Within r2SCAN, ZnPbSn2P3Sb [P1] (+1% biaxial strain in the (100) plane, other dimensions held) is found to have a calculated smallest direct gap of 0.798 eV.
Within PET-MAD-S 1.6 (machine-learned potential), monoclinic K₃CsFr₂Br₆ [C2/m] is found to have a transverse speed of sound in a polycrystal of 1.303 km/s and an elastic Debye temperature of 122.9 K.
HfTaNbC3 [P3m1] was studied in r2SCAN, where its energy of formation equals -0.88 eV/atom.
Within PET-MAD-S 1.6 (machine-learned potential), triclinic GePb₂Si₂C₄Sn [P1] (under uniaxial strain of -0.5% in the [001] direction) is found to have a volume of 16.2 Å³/atom.
tetragonal RuW₂Ta₃ [P4/mmm] was studied in PBEsol, where its density of states within about 0.2 eV of the Fermi level equals 0.552 states/eV per atom, its shear modulus (Hill average) equals 99.97 GPa, its Young's modulus (Hill average) equals 266.9 GPa, its elastic constant C11 equals 410.7 GPa, its elastic constant C12 equals 213.7 GPa and its elastic constant C13 equals 181.9 GPa.
rhombohedral PbSn₂Si [R3m] was studied in PBEsol, where its bulk modulus equals 45 GPa.
Within r2SCAN, tetragonal ZnCuRhHf [I4̄m2] is found to have a density of states within about 0.2 eV of the Fermi level of 0.351 states/eV per atom, a mean Fermi velocity of 2.780 10⁵ m/s, a Drude plasma energy (mean over directions) of 2.499 eV, a Drude plasma energy (in the basal plane) of 2.896 eV, a Drude plasma energy (along c) of 1.402 eV and a resistivity times mean free path, ρλ (mean over directions) of 36.08 10⁻¹⁶ Ω m².
Al2S2ClBr [Cm] (+2.4% biaxial strain in the (010) plane, other dimensions held) was studied in r²SCAN+D3(BJ), where its lowest optical phonon at the zone centre (negative if imaginary) equals 51.93 cm⁻¹.
Within HISS, trigonal Nb₃Se₂Te₄ [P3m1] (pressure: 2 GPa) is found to have a density of states within about 0.2 eV of the Fermi level of 0.786 states/eV per atom.
Within rigid-ion Morse (force field), NiAs-type barium monoxide (-1% isotropic strain within the (112̄0) plane) is found to have a volume of 20.7 Å³/atom.
tetragonal Pd₂KP₂ [I4/mmm] was studied in BEEF-vdW, where its elastic constant C33 equals 40.32 GPa, its elastic constant C44 equals 12.08 GPa, its Poisson's ratio (Hill average) equals 0.266, its longitudinal speed of sound in a polycrystal equals 3.577 km/s, its transverse speed of sound in a polycrystal equals 2.021 km/s and its elastic Debye temperature equals 237.9 K.
Within HSE06, hexagonal AlZn₂La₃Mg₃ [P6̄2m] (remark: without LO-TO splitting) is found to have a top optical phonon of 265 cm-1.